HSE06 gives Hf on Ga's site next to a vacancy of Ga in beta-Ga2O3 (C2/m) (charge -1, spin 1/2, on the Ga site with 4 O at a mean 1.84 Å and the Ga site with 4 O at a mean 1.84 Å, about Cs symmetry, nucleus: Ga with 4 O at 1.83 to 1.86 Å, 4.28 Å from the atom with the most spin) (remark: this charge is never the stable one; the isotropic part lacks core polarization) a gallium-69 hyperfine parameter along the principal axis of weakest coupling of -3.85 MHz, a ⁶⁹Ga principal hyperfine coupling constant (second largest in magnitude) of -4.68 MHz and a gallium-69 hyperfine parameter along the principal axis of strongest coupling of -4.80 MHz.
HSE06 gives F substituting for N adjacent to Zn substituting for Ga in α-GaN (charge 0, spin 1/2, about C1 symmetry, nucleus: Ga with 4 N at 1.94 to 1.95 Å, 3.15 Å from the atom with the most spin) (remark: this charge is never the stable one; the isotropic part lacks core polarization) a gallium-69 hyperfine parameter along the principal axis of weakest coupling of 67.2 MHz, a ⁶⁹Ga principal hyperfine coupling constant (second largest in magnitude) of 67.7 MHz and a gallium-69 hyperfine parameter along the principal axis of strongest coupling of 76.6 MHz.
HSE06 gives Os substituting for Ga in zinc-blende GaP (F-43m) (charge 0, spin 1/2, about C3v symmetry, nucleus: Ga with 4 P at 2.36 to 2.40 Å, 3.82 Å from the atom with the most spin, mean of 6 alike) (remark: the isotropic part lacks core polarization) a gallium-69 hyperfine parameter along the principal axis of weakest coupling of 20.7 MHz, a ⁶⁹Ga principal hyperfine coupling constant (second largest in magnitude) of 21.2 MHz and a gallium-69 hyperfine parameter along the principal axis of strongest coupling of 24.4 MHz.